First-principles data

S at the asymmetric 61.9° grain boundary (1 -5 5)/(-7 -1 1) (Σ17) in fluorite CoSi2 (lowest-energy configuration found, 3.96 solute atoms/nm²) was studied in r2SCAN (remark: the solute changed the boundary's structure), where its nearest-neighbor S-Co distance (shortest) equals 2.21 Å, its mean Bader charge Q_B per S impurity atom equals -0.93 e and its average Voronoi volume of the S solute atoms equals 16.1 Å3.